Calculated properties

Task: estimate the r2SCAN result for Nb migration by the vacancy mechanism in TaB2 [P6/mmm] (on Ta's site, paired with a vacancy of Ta) (remark: this method missed its lab check; the ideal crystal is unstable in this method).
Answer: extrinsic diffusion activation energy (fixed vacancy concentration) 6.15 eV